Computed values

HSE06 run on SiO2 on (11-20) 4H-SiC, C atom (bonded to 1 H at 1.09 Å and 3 Si at 1.86 Å; bonded to the added H; 2.2 Å into the 4H-SiC from the interface) at a Si vacancy with added 2 H (charge -2; 2.2 Å into the 4H-SiC from the interface) in a stack (remark: one small model of the interface) finished: intrinsic-atomic-orbital (IAO) charge of C (ground state) = -1.02 e
r2SCAN run on amorphous indium gallium zinc oxide with an atomic ratio of In:Ga:Zn = 1:3:2, O atom (bonded to 2 Ga and 1 Zn; 3.57 Å from the defect) at interstitial H (charge -1; as a hydroxyl; nearest metals Ga at 2.4 Å, Zn at 2.4 Å, In at 2.7 Å, Ga at 3.0 Å and Ga at 3.0 Å) (remark: not checked against measurements; a learned potential made the glass; metals trap two of the electrons, and in HSE06 such forms are almost never as stable as charge +1; without the cell's charged background, about 0.2 eV higher per unit of positive charge; with the core hole its sign may differ) finished: initial-state O 1s binding-energy shift (relative to its element's mean in the defect-free film) = 0.23 eV, initial-state O 1s binding-energy shift (relative to the same atom without the defect) = -0.26 eV
optB88-vdW//rev-vdW-DF2 run on transfer of one hydrogen atom from AlH(CH3)2* to the surface, leaving Al(CH3)2*, on NiAl(110) (Al/Ni-terminated, 5.3 preadsorbed CH3/nm²), 0.94 nm² cell (remark: the same calculation in rev-vdW-DF2 missed its lab check on clean surfaces' barriers) finished: activation barrier from the adsorbed reactant = 0.26 eV, reverse activation barrier from the separately adsorbed products = 0.26 eV, energy of the transition state relative to the gas-phase reactant = -1.68 eV, energy of the transition state less that on the clean surface, both relative to the gas = -0.04 eV
one-shot HSE06 on r²SCAN+rVV10 orbitals and geometries run on slab model of the orthorhombic Pca21 Hf0.5Zr0.5O2 (010) surface (free-standing, 6 cation layers), polar axis c, Hf and Zr in alternate planes, 2×1 cell, bare, doped with 1 Si for Hf per 53 Å² cell, dopants in the middle layers (remark: not checked against measurements; the k-mesh can miss a band edge) finished: ionisation energy (face with the higher vacuum level) = 8.92 eV, ionisation energy (face with the lower vacuum level) = 8.74 eV, electron affinity (face with the higher vacuum level) = 3.82 eV, electron affinity (face with the lower vacuum level) = 3.64 eV, calculated band gap (counting any surface states) = 5.10 eV
r2SCAN run on MoP in P-6m2, freestanding 0.65 nm thick membrane with (11-20) surface orientation, made, 4 atomic layers, with 5.6 O atoms/nm² adsorbed in an ordered layer on the top face, in a competing spin state with moments of up to 1.06 μB that sum to 1.12 μB (remark: a lower magnetic state may have been missed; magnetic here, unlike the bulk, perhaps spuriously; functionals differ widely on its moments) finished: relative energy per 9-atom cell (above its spin state with moments of up to 0.19 μB that sum to 0.25 μB) = 0.031 eV
r²SCAN+rVV10 run on hydrogenated amorphous silicon carbonitride (SiCN:H) with 21% H (modelled as Si46N32C26H28), reaction Si-H + HCl → Si-Cl + H2 of one molecule with one Si-H bond, at one 1.49 Å bond picked as typical, with the attacked Si bonded to 1 H, 1 N and 2 C, and the leaving H to 1 Si, in the product (remark: the glass is a bond-switching model; other bonds change too) finished: distance from the attacked Si to the molecule's Cl = 2.11 Å
BEEF-vdW on rev-vdW-DF2 geometries run on bare Ir(111), ordered monolayer of the carboxylic acid C5H10O2 (R-COOH → RCOO* + ½ H2, R = butyl), 4.49 molecules per nm², 2 per cell (remark: not checked against measurements) finished: work function of the uncoated surface = 5.72 eV
r²SCAN-D4/SMD//B3LYP-D4 run on the aqueous cleavage of the Si-O bond of Si(NH2)3-OSiH3 (a cluster model of silicon oxynitride) by HF with HCl, 3 further explicit waters, etchant at 1 mol/L, its parts already together, associative path (remark: this method missed its lab check; the change with temperature is unreliable; probably overstates the barrier, as another protonated group would leave first) finished: log10 of the Eyring rate per bond in s⁻¹ (80 °C, 1 mol/L of preassociated etchant) = -1.8
rev-vdW-DF2 run on SiBr3CH3(ads) → SiBr2CH3(ads) + Br(ads) on HfSi(210) (Si termination, b < c < a setting) (remark: this method missed its lab check; the saddle is mainly another motion than the bond's breaking) finished: activation barrier from the adsorbed reactant = 0.20 eV, energy of the transition state relative to the gas-phase reactant = -0.69 eV
r2SCAN run on Y at the Cu(111)/α-Al2O3(0001) coincidence interface with Al-terminated α-Al2O3, one solute atom per 0.72 nm², matched at 13:4 surface cells, rotated by 13.9°, Al2O3 strained by -4.2% and -4.2% (remark: not checked against measurements; an idealized interface, with no sites tried inside the Al2O3; the cell's two interfaces act on each other across the thin layer; a lower, rearranged form isn't counted) finished: segregation energy from a substitutional site in bulk Cu (negative if bound) (most stable site) = -3.45 eV
transition-state theory on PBEsol with r²SCAN+rVV10's prefactor run on single W adatom on a pseudomorphic W bilayer on the Ta(110) surface (remark: not checked against measurements; the added element's arrangement is assumed) finished: rate per path of hopping in the easiest direction (25 °C) = 7.8e-06 s⁻¹, rate per path of hopping in the easiest direction (100 °C) = 0.023 s⁻¹, rate per path of hopping in the easiest direction (250 °C) = 210 s⁻¹, rate per path of hopping in the easiest direction (400 °C) = 34000 s⁻¹
r²SCAN+rVV10 run on (0001) surface of titanium carrying 0.8 Br per nm² on the terrace, etch step *Ti + *Br → TiBr(g) (the Ti is an adatom, and takes Br from the terrace), 1.19 nm² cell (remark: not checked against measurements; r2SCAN+rVV10's magnetism here may be an artefact; the open-shell product is less sure; the saddle may be that of another motion) finished: overall barrier (largest rise from any state to a later one, desorption included) = 4.59 eV
r²SCAN+rVV10 run on Re6/Pt(111), lowest flat-lying form (remark: the program warned about an electronic state) finished: shortest Re-Re distance within the cluster = 2.31 Å, shortest distance to a surface Pt atom = 2.51 Å, net Bader charge on the cluster = 2.14 e, net Hirshfeld spin moment on the cluster = 1.2 μB, adhesion energy against the free cluster frozen in this shape (positive if bound) = 19.67 eV
RPBE run on O diffusion along the coincidence interface of Cu(111) with Si-terminated 3C-SiC(111), matched at 13:9 surface cells, rotated by 13.9°, SiC strained by -1.4% and -1.4% (remark: the same calculation in r2SCAN missed its lab check; an idealized interface) finished: segregation energy from its most stable site in bulk Cu (negative if bound) = -2.52 eV
rev-vdW-DF2 run on pristine Cu(100), ordered monolayer of C6H6O (R-OH → RO* + ½ H2, R = phenyl), 4.51 molecules per nm², 2 per cell (remark: this kind of calculation missed its lab check; such tilts were far too large) finished: mean tilt of the tails from the surface normal = 22.5 degrees
r²SCAN+rVV10 run on short-circuited RuO2(100)/Pca2_1-Hf0.5Zr0.5O2(001)/RuO2(100) heterostructure with each electrode terminated by its O plane, 8 cation planes thick, ordered alloy, rutile RuO2 strained to fit the film, abrupt single-domain model, polarization counted from cubic fluorite, with 1/2 O added and 1/2 H added for each outermost cation at its top interface, polarized away from the top interface, at the interface that the polarization points away from (remark: not checked against measurements; the film became distorted at an interface; the film reconstructed here) finished: distance from the film's outermost cations to the electrode's first plane = 2.11 Å, buckling of the electrode's first plane = 0.94 Å, Bader charge of the nearer half of the electrode = 0.22 e/nm², mean Bader charge of the film's outermost H = 0.64 e, mean Bader charge of the film's outermost O = -1.05 e, greatest height of the film's H beyond its outermost cations = 1.94 Å
HSE06 run on 4H-SiC, mercury at the silicon position, 4H polytype, charge +1, spin 3/2, on the hexagonal site of Si, about C3v symmetry, nucleus: C with 4 Si at 1.88 to 1.89 Å, 2.87 Å from the atom with the most spin, mean of 6 alike finished: principal ¹³C hyperfine value (smallest in size) = 1.70 MHz, principal ¹³C hyperfine value (middle in size) = 1.83 MHz, principal ¹³C hyperfine value (largest in size) = 8.12 MHz, core-polarization part of the isotropic ¹³C hyperfine coupling = -2.33 MHz
a collision-limit estimate on CCSD(T)//PBE0-D3(BJ) run on gas-phase reaction [RhCl(CO)2]2 → 2 RhCl(CO)2 (remark: not checked against measurements) finished: log10 of an upper bound on the high-pressure rate constant in s⁻¹ (200 °C) = -8.8, log10 of an upper bound on the high-pressure rate constant in s⁻¹ (300 °C) = -3.8, log10 of an upper bound on the high-pressure rate constant in s⁻¹ (400 °C) = -0.2
HSE06 run on GaN, manganese at the gallium position next to boron at the gallium position, charge +2, spin 1, about Cs symmetry, nucleus: Ga with 4 N at 1.92 to 2.00 Å, 3.16 Å from the atom with the most spin, mean of 2 alike finished: quadrupole coupling eQVzz/h of ⁶⁹Ga = 27.9 MHz, field-gradient asymmetry η = 0.31, net spin on the atom (in its Voronoi cell) = 0.009 electrons, net s spin on the atom (in its PAW sphere) = 0.004 electrons, net p spin on the atom (in its PAW sphere) = 0.007 electrons
HSE06 run on oxygen vacancy in amorphous Al–Sn–Zn–O (Al:Sn:Zn = 1:2:4), mean over sites (remark: a learned potential made the glass; not checked against measurements) finished: lowest single-hop barrier (charge +2, the vacancy moves) = 0.65 eV
transition-state theory on r²SCAN+rVV10 run on a-InGaZnO4, reaction Zn-O + H2 → Zn-H + H-O of one molecule with one Zn-O bond, at one 2.05 Å bond picked as typical, with the attacked Zn bonded to 5 O, and the leaving O to 2 In and 2 Zn at angles of 94°, 101° and 118° to the bond (remark: not checked against measurements; a learned potential made the glass; the search is unsure in glasses with a metal; reducing the cations instead may be far more favourable; rough, as the saddle's unstable mode wasn't resolved; no tunnelling or back reaction) finished: log10 of the rate constant in s⁻¹ (once the molecule is beside the bond, 400 °C) = 9.6, log10 of the rate per bond in s⁻¹ (in equilibrium with the gas at 1 bar, 400 °C) = -6.7, log10 of the rate constant in s⁻¹ (once the molecule is beside the bond, 900 °C) = 10.9, log10 of the rate per bond in s⁻¹ (in equilibrium with the gas at 1 bar, 900 °C) = -1.1
HSE06 on r²SCAN geometries run on amorphous In-Zn oxide (In:Zn = 1:5), Zn atom (bonded to 4 O; 2.39 Å from the defect) at interstitial H (charge +1; as a hydroxyl; nearest metals Zn at 2.4 Å, Zn at 2.4 Å, Zn at 2.5 Å, Zn at 2.8 Å and Zn at 2.8 Å) (remark: such values missed their lab check; a learned potential made the glass) finished: quadrupole coupling C_Q of ⁶⁷Zn = 26.4 MHz
harmonic transition-state theory on RPBE//rev-vdW-DF2 run on the reaction Cu(P(CH3)3)(Cp)* → Cu(Cp)* + P(CH3)3* on Al/Cu-terminated η2-CuAl(001) (axes b < c < a) finished: log10 of the forward rate constant in s⁻¹ (200 °C) = 10.2, log10 of the forward rate constant in s⁻¹ (300 °C) = 10.6, log10 of the forward rate constant in s⁻¹ (400 °C) = 10.8, log10 of the backward rate constant in s⁻¹ (300 °C, per site at unit coverages) = 3.3, log10 of the reaction probability per collision from the gas (300 °C) = -4.9
ωB97X-D3(BJ) run on gaseous Ti(NMe2)3(OSiH3)⁻, doublet, anion of: tris(dimethylamido)(siloxo)titanium finished: zero-point energy = 7.402 eV
r²SCAN+rVV10//rev-vdW-DF2 run on splitting of surface-bound SiH3N(CH3)2 into adsorbed SiH2N(CH3)2 and one hydrogen adatom on the silicon-terminated (10-12) face of NbSi2 precovered with 6.5 bromine atoms per square nanometer, 1.53 nm² cell (remark: the same calculation in rev-vdW-DF2 missed its lab check on clean surfaces' barriers; the surface itself rearranges; the layer rearranges into a higher form than its reference, and a lower one may exist; getting through the layer probably has a higher barrier) finished: activation barrier from the adsorbed reactant = 0.52 eV, energy of the transition state relative to the gas-phase reactant = 0.11 eV
HISS + one-dimensional multiphonon theory with HSE06 coupling run on rutile SnO2 in P42/mnm, Cd on Sn's site, net spin 1 μB at charge -1 and 0 μB at charge -2 (remark: the carrier changes its orbital on the way; from an extrapolated curve; other routes probably dominate; depends on where the coupling is taken; such values missed their lab check badly, and real capture can be far faster) finished: direct multiphonon capture cross-section at 300 K (hole capture at charge -2) = 3.3e-19 cm²
PBEsol + harmonic transition-state theory on rescaled r²SCAN geometries and vibrations run on Ni2Al3 in P-3m1, bromine interstitial migration, at rest Br takes a site of Ni and pushes that atom out, in the fastest direction, within the (001) plane, under 1 bar of Br2, as if the solution stayed dilute and no compound formed (remark: not checked against measurements; the lowest interstitial has a host atom off its site, which may take a high barrier to reach; one saddle of the network is mostly a move of host atoms, with an assumed prefactor; reaching this path from the most stable site may cost more) finished: log10 of the permeability in atoms/(m s) (100 °C) = -31.2, log10 of the permeability in atoms/(m s) (400 °C) = -9.5, log10 of the permeability in atoms/(m s) (800 °C) = 0.6
LDA on r²SCAN+rVV10 geometries run on a shorted capacitor of polar (Pca21) ZrO2 (111) between Co(0001) electrodes, 6 cation planes thick, hcp Co strained to fit the film, abrupt single-domain model, polarization counted from cubic fluorite (remark: not checked against measurements; an electrode reconstructed) finished: out-of-plane electric field in the film (negative if it opposes the polarization) = 0.1 MV/cm
PBE0-D3(BJ)//ωB97X-D3(BJ) run on gaseous RhH(acac)(SH), acac: acetylacetonate finished: energy of the triplet relative to the singlet = 35.2 kJ/mol
HSE06 run on O-vacancy defect near the interface of an amorphous ZrO2 film on amorphous SiO2, 0.6 Å into the amorphous ZrO2 from interface 2, at a site bonded to 1 Si + 2 Zr (remark: one site in one model; one charge is only metastable; the defect moves or rebonds away from this site; a nearby site is lower; a lower state of another sort isn't counted; a lower structure may be missing; this method missed its lab check; includes rebonding) finished: vertical level above valence band of amorphous ZrO2 (charge +1 to +2) = 0.90 eV, mass-weighted displacement ΔQ between the charge states (+2/+1) = 18.6 amu^½ Å
r²SCAN+rVV10 run on amorphous As2Se3, reaction As-Se + HCl → As-Cl + H-Se of one molecule with one As-Se bond, at one 2.42 Å bond picked for a low transition state, with the attacked As bonded to 3 Se, and the leaving Se to 2 As at an angle of 105° to the bond, before the molecule comes (remark: a learned potential made the glass) finished: Bader charge of the attacked As = 0.52 e, Bader charge of the leaving Se = -0.31 e
r2SCAN run on monoclinic HfO2 in P21/c, Ba on Hf's site next to C on O's site, charge +2, on the O site with 3 Hf at 2.04 to 2.14 Å (remark: such values missed their lab check) finished: initial-state O 1s binding-energy shift from the perfect crystal (one atom 2.9 Å from the defect's centre) = 3.12 eV, initial-state O 1s binding-energy shift from the perfect crystal (one atom 3.0 Å from the defect's centre) = -0.12 eV, initial-state O 1s binding-energy shift from the perfect crystal (one atom 3.4 Å from the defect's centre) = 0.73 eV, initial-state O 1s binding-energy shift from the perfect crystal (one atom 3.5 Å from the defect's centre) = -0.39 eV, initial-state O 1s binding-energy shift from the perfect crystal (one atom 3.6 Å from the defect's centre) = 0.59 eV, initial-state O 1s binding-energy shift from the perfect crystal (one atom 4.0 Å from the defect's centre) = 0.76 eV